Simulation summary

Within DFT (r2SCAN), tetragonal WBO4 (space group I41/amd, tetragonal) is found to have a magnetization M of 0.0 Bohr magnetons per atom.